Computed values

Task: estimate the HSE06 on r2SCAN+rVV10 geometries result for an α-In2Se3-type monolayer of Al2Se3 (relaxed from a polar start, fourfold metal below and sixfold above) (remark: not checked against measurements).
Answer: OOP 2D polarization (positive when pointing up) -17.31 pC/m and electrostatic potential offset of the upper vacuum from the lower vacuum -1.955 V